Q: What does r2SCAN+D4 give for TaI4Br (Cc)?
A: The formation energy is -0.61 eV per atom.